Calculated properties

gas-phase ligand exchange between Ta(CH3O)5 and SiH2Cl2 to form Ta(CH3O)4Cl and SiH2ClOCH3 was studied in ωB97X-D3(BJ), where its singlet TS entropy with respect to the isolated reactants (step 2 of 2, 298 K, 1 bar) equals -208.7 J/(mol K) and its zero-point correction to the barrier measured from the separated reactants for step 2 of 2 on the singlet pathway equals 8.2 kJ/mol. A cobalt dopant on a titanium site in lead zirconate titanate 50/50 (Pb2ZrTiO6) [R3m, #160] was studied in DD-RSH-CAM (remark: this method missed its lab check on levels), where its zero-phonon line for electron capture in charge state -1 equals 2.86 eV, its structural relaxation energy after a defect of charge -1 captures an electron equals 1.13 eV, its avg. phonon energy (e⁻ capture at q = -1) equals 76 meV, its classical barrier height Eb for radiationless electron capture at defect charge -1 equals 0.67 eV, its emission peak energy for radiative electron capture in charge state -1 equals 1.74 eV and its luminescence band width at 300 K for capture of an electron by the defect with charge -1 equals 0.72 eV.